First-principles data

r²SCAN predicts that Y2Au3Ga4Al [P-4m2] has an atomic volume of 19.2 Å3/atom.

r²SCAN gives MgRh2Sb [P4/mmm, no. 123] an atomic volume of 15.8 Å3/atom.

r²SCAN+U+rVV10 gives MgCo2Mn4O12 [C2, no. 5] an atomic volume of 10.3 Å3/atom.

r²SCAN predicts that BaGa4AmO8 [Imm2, no. 44] has an atomic volume of 14.7 Å3/atom.

r²SCAN predicts that Rb2Pa(IO3)6 [R-3, no. 148] has an atomic volume of 17.6 Å3/atom.

r²SCAN gives Sc3Re2Si4 [C2/c, no. 15] an atomic volume of 16.2 Å3/atom.

r²SCAN+rVV10 gives RbBiSn2Cl8 [P-1] an atomic volume of 31.1 Å3/atom.

r²SCAN gives ScTiCo4 [F-43m] an atomic volume of 13.1 Å3/atom.

r²SCAN+rVV10 predicts that TcSbO2F8 [P21/c, no. 14] has an atomic volume of 13.9 Å3/atom.

r²SCAN+U predicts that NaCuPtO4 [C2/m] has an atomic volume of 12.1 Å3/atom.

r²SCAN predicts that NaZnHf2F11 [C2/m] has an atomic volume of 14.0 Å3/atom.

r²SCAN gives YMg2ZnSn2 [Pmc21] an atomic volume of 23.4 Å3/atom.

r²SCAN predicts that Ba4AgTa3O12 [Im-3m, no. 229] has an atomic volume of 14.6 Å3/atom.

r²SCAN gives TaRu2P [Pnma, no. 62] an atomic volume of 14.0 Å3/atom.

r²SCAN predicts that NaGaMo2O8 [C2/c] has an atomic volume of 14.4 Å3/atom.

r²SCAN gives Y3Zr4 [P63/m, no. 176] an atomic volume of 27.0 Å3/atom.